Computed values

| Crystal | Symmetry | Functional | Absorption of a small sphere in water (400 to 700 nm) [μm²/μm³] | Absorption of a small sphere in water (700 to 1350 nm) [μm²/μm³] |
|---|---|---|---|---|
| TiPt9Ga2 | P4/mmm | r²SCAN | 8.2 | 2.9 |
| Sc3AsP2 | P-3m1 | r²SCAN | 13 | 4.1 |
| LaSc2Ag2In2 | R-3m | r²SCAN | 18 | 5.3 |
| Ba2CuGa7 | P-4m2 | r²SCAN | 13 | 5.8 |
| Ta2FeNi9 | P4/mmm | r²SCAN | 8.7 | 2.2 |
| half-Heusler MnCoSb | F-43m | r²SCAN | 12 | 5.9 |
| Sc2Ge5 | Pmmn | r²SCAN | 14 | 3.7 |
| CaScPt2Ga | I-4m2 | r²SCAN | 19 | 8.7 |